Simulation summary

(101) face of α-cristobalite (SiO2) bearing 4.9 single silanols (≡Si–OH) per square nanometre, reaction Y-O-H* + ZrCl4 → Y-O-ZrCl3* + HCl (next cycle's ligand exchange; following O-H* + YCp3 → O-Y(C5H5)2* + CpH and then O-Y(C5H5)2* + H2O → O-Y(C5H5)(OH)* + CpH and then O-Y(C5H5)(OH)* + H2O → O-Y(OH)2* + CpH; the grafted Y is bonded to three O and one OH of the surface), A_cell = 1.63 nm² by rev-vdW-DF2//r2SCAN+rVV10 (remark: not checked against measurements; a surface group had already gained or lost an atom, unlike in the equation; includes a rearrangement of the surface; the starting fragment isn't quite the equation's) => ΔE_ads of the pre-reaction complex (negative when bound) -2.26 eV
O/W(110) (2×1), 0.5 ML in threefold hollow sites, band of the antisymmetric C-H stretch of CH3 bonded to Si (6 modes per cell) at the reacting site after the step SiMe3(NMe2) → SiMe3* + NMe2*, 1.1 nm² per periodic cell by DFT-PBEsol (remark: not checked against measurements; the product may have lower forms) => IIR per cell (E ⊥ surface) 6.1 km/mol
reaction Ti(CH3)2Cp2* → Ti(cyclo[CCHCHCHCH])(CH3)2(Cp)* + H* on Si-terminated C54-TiSi2(111) precovered with 8.8 Cl per nm², slab cell with a surface area of 1.82 nm² by harmonic transition-state theory on r2SCAN+rVV10//rev-vdW-DF2 (remark: the same calculation in rev-vdW-DF2 missed its lab check on clean surfaces' barriers; the barrier may be far too high, as the path may not begin at the reactant's lowest pose; the surface itself rearranges; counts from the reactant's rearranged layer; the top may be too high, as its layer is in a higher form than the reactant's; may include a further rebuilding of the surface; may be too fast, as any rise to the separated fragments isn't counted) => log₁₀ of the reaction probability per gas-surface collision at 300 °C, without blocking by the layer -24.0
gallium(III) phosphide (GaP) (space group F-43m, no. 216), substitutional Si on the Ga site at a perfect screw dislocation, Burgers vector 1/2⟨110⟩, line along ⟨110⟩, core structure: glide set, reconstructed with a double period, one defect per 15.4 Å of line by DFT-r2SCAN => dNN(Si), bulk, q = +1 2.29 Å, Löwdin atomic charge on Si in the bulk (q = +1) 0.47 e
amorphous In-Ga-Zn oxide (In:Ga:Zn = 5:1:6), O atom (neighbours Ga at 1.86 Å (which has 4 O), In at 2.13 Å (4 O), In at 2.19 Å (5 O); 1.49 Å from the defect) at an O vacancy (charge +2; the missing O was bonded to 2 In and 1 Ga; nearest metals Ga at 1.8 Å, In at 2.4 Å, In at 2.6 Å, Zn at 3.2 Å and In at 3.5 Å) by HSE06 ΔSCF on r2SCAN geometries (remark: not checked against measurements; a learned potential made the glass; without the cell's charged background, about 0.2 eV higher per unit of positive charge) => oxygen 1s core-level binding energy minus its mean value in the film without defects 0.65 eV
the reaction Ru(acac)3* → Ru(acac)2* + acac* on Al-terminated RuAl(100) precovered with 14.9 Al per nm², 1.61 nm² cell, acac: acetylacetonate by rev-vdW-DF2 (remark: the layer is metastable) => stretched Ru-O bond length in the TS geometry (bond breaking) 2.87 Å, absolute value of the transition-state imaginary frequency, frozen slab 59 cm^-1, E_ZPE(TS) − E_ZPE(IS) -0.04 eV
V_O with 2 added Cl near the a-Al2O3/a-InGaZnO4 interface, z = 0.6 Å into amorphous Al2O3, with z = 0 at interface 1 by HISS (remark: one site in one model; a lower structure may be missing; its depth differs with its charge; not checked against measurements) => total energy gain from adding 2 free Cl atoms, charge state +2 throughout 0.48 eV, energy released on binding 2 free Cl atoms, for EF = E_VBM of amorphous InGaZnO4 0.48 eV
a-Si2N2O slab carrying 1.7 NH2, 3.4 OH and 3.4 NH per nm² of surface, etch step (*N)(*O)2Si(NH2) + HF(g) + NH3(g) → (*N)(*O)SiF(NH2) + *OH + NH3(g) (HF breaking the Si-O back bond, with NH3 as the proton's relay), reacting Si: initial d(Si-O) = 1.63, 1.64 Å, d(Si-N) = 1.71, 1.72 Å, 1.63 Å bond broken, 1.18 nm² supercell by HSE06-D3(BJ)//r2SCAN+rVV10 (remark: its edge-sharing tetrahedra may be unusually reactive; one patch of a glass that a learned potential made; one site of one small amorphous model; the surface is metastable, as it has a lower form) => calculated E_LUMO − E_HOMO of the reacted thin slab (surface states counted, any gas product removed) 5.30 eV, highest occupied energy level of the slab relative to vacuum after the reaction step and removal of any gaseous product -6.47 eV, lowest unoccupied energy level of the slab relative to vacuum after the reaction step and removal of any gaseous product -1.17 eV
gas-phase InHCl2···BH3 adduct formed prior to ligand exchange to InH2Cl and BH2Cl, spin multiplicity 1 by ωB97M-V//ωB97X-D3(BJ) (remark: not checked against measurements) => ΔH(298 K) relative to separated reactants -92.0 kJ mol⁻¹
amorphous HfO2 with 6.7 F per nm², F atom (bonded to Cl; F-Cl 1.65 Å) of intact adsorbed ClF3, coverage 0.84 per nm² by r2SCAN ΔSCF on r2SCAN+rVV10 geometries (remark: its lab check passed, but had no case like this; one small patch, and a learned potential made the glass; the surface is metastable, as it has a lower form; partly dissociated, with a bond stretched by over 18%; at best metastable, as a reacted form is lower; less sure, as electrons probably drifted into a level that the hole pulls down) => F 1s core-level binding energy (CLBE, from the surface's pre-adsorption vacuum level, aligned to one measured peak) 691.50 eV
beta-silicon nitride, phosphorus–magnesium defect pair (P_{Si}–Mg_{Si}), charge 0, spin 1/2, about C1 symmetry, nucleus: Si with 4 N at 1.72 to 1.74 Å, 1.74 Å from the atom with the most spin, mean of 2 alike by r2SCAN on HSE06 geometries => atomic spin population (Voronoi partitioning) 0.001 electrons
bare (0001) surface of α-Al2O3, ordered monolayer of the phosphonic acid C11H26NO3P (R-PO(OH)2 → RPO3H* + H*, R = 11-aminoundecyl, H* on a surface anion) by rev-vdW-DF2 (remark: not checked against measurements; a small difference, which magnifies errors; at one density or more, protons moved, so the layer isn't quite the equation's product; at one density or more, includes a rearrangement of the surface) => differential reaction energy per molecule from 2.56 to 3.41 molecules/nm² (negative = favorable) -2.3 eV, differential reaction energy per molecule from 3.41 to 5.11 molecules/nm² (negative = favorable) -4.0 eV
Ga-Zn-O in the amorphous phase (Ga:Zn at. ratio 1:5), O atom (bonded to 4 Zn; 3.16 Å from the defect) at an O vacancy holding two H (charge +2; as one H on metal and a hydroxyl; the missing O was bonded to 1 Ga and 3 Zn; nearest metals Ga at 1.8 Å, Zn at 1.9 Å, Zn at 2.5 Å, Ga at 3.2 Å and Zn at 3.2 Å) by DFT-r2SCAN (remark: not checked against measurements; a learned potential made the glass; without the cell's charged background, about 0.2 eV higher per unit of positive charge; with the core hole its sign may differ) => O 1s binding energy shift without final-state effects, relative to the O average in the defect-free film 0.16 eV, O 1s binding energy shift without final-state effects, relative to the same atom in the absence of the defect 0.28 eV
pristine Au(111), ordered monolayer of the phosphonic acid C6H7O3P (R-PO(OH)2 → RPO3* + H2, R = phenyl), 1-molecule cell, 3.43 molecules/nm² by rev-vdW-DF2 (remark: this kind of calculation missed its lab check; such changes were mostly too negative; without the herringbone reconstruction) => ΔWF upon coating -0.26 eV
SiF4 at the mono-H-terminated Si(110) surface, one H per topmost Si, associative (non-dissociative) adsorption at 0.80 nm⁻² by r2SCAN+rVV10 => shortest nonbonded distance from Si of the adsorbed species to H of the substrate surface 2.89 Å, largest change in Si-F bond length on adsorption 0.002 Å
ZrO2 (space group Pca21), interstitial Fe by DD-RSH-CAM => nearest-neighbor Fe-O distance (charge state -1) 1.98 Å, nearest-neighbor Fe-O distance (charge state -2) 2.10 Å